DFT results

Crystal	Symmetry	System	Theory	Result
rhombohedral BiAgAsI	R3m, rhombohedral	neutral I on the Bi site (IBi), calculated in a cell of 28 atoms	HSE	calculated gap between filled and empty levels 0.545 eV
orthorhombic NiIrSi2	Pmc2_1, orthorhombic	-	PW91	calculated band gap 0.0 eV